When the (110) orthorhombic ScHfAg surface [Pnma, no. 62] (8.5 Å film) is calculated with HSE06 (remark: doubtful: it includes the strain energy of another functional's geometry), the γ_surf is 1.56 J m⁻².
When the (001) monoclinic LiTlHgTe2 surface [C2/m, no. 12] (9.1 Å film) is calculated with N12 (remark: doubtful: it includes the strain energy of another functional's geometry), the γ_surf is 0.06 J m⁻².
We ran PBEsol on the (110) orthorhombic K2Li2SnTe4 surface [Fmm2, no. 42] (8.6 Å film) and found that its γ_surf is 0.23 J m⁻².
We ran r2SCAN+SOC on the (001) monoclinic SrY2F8 surface [C2, no. 5] (5.1 Å film) (remark: doubtful: it includes the strain energy of another functional's geometry) and found that its γ_surf is 0.60 J m⁻².
When the (001) tetragonal RhPt surface [P4/nmm, no. 129] (7.7 Å film) is calculated with r2SCAN+SOC (remark: doubtful: it includes the strain energy of another functional's geometry), the γ_surf is 1.83 J m⁻².
We ran r2SCAN+SOC on the (110) surface of NbFe2In [Fm-3m] (4.3 Å film) (remark: doubtful: the reference from which the result counts may be unsound) and found that its γ_surf is 1.47 J m⁻².
We ran r2SCAN on the (110) orthorhombic ordered HgSe0.5Te0.5 surface [Pmn21, no. 31] (8.0 Å film) and found that its γ_surf is 0.23 J m⁻².
We ran MS1 on the (001) monoclinic InGaTe3 surface [P21/c, no. 14] (11.0 Å film) (remark: doubtful: it includes the strain energy of another functional's geometry) and found that its γ_surf is 0.26 J m⁻².
We ran PBEsol on the (100) surface of BeZnSn2As4 [I-42m] (11.5 Å film) and found that its γ_surf is 0.89 J m⁻².
When the (101) surface of Zr4AuGa [P4/mcc] (6.3 Å film) is calculated with HSE06 (remark: doubtful: it includes the strain energy of another functional's geometry), the γ_surf is 1.69 J m⁻².
We ran PET-OMat-S (machine-learned potential) on the (001) tetragonal CaPd4Ge2 surface [P42/mnm, no. 136] (3.9 Å film) and found that its γ_surf is 1.12 J m⁻².
When the (11-20) trigonal PbCdSnS3 surface [P3m1, no. 156] (6.0 Å film) is calculated with PBEsol+D3 (remark: doubtful: it includes the strain energy of another functional's geometry), the γ_surf is 0.74 J m⁻².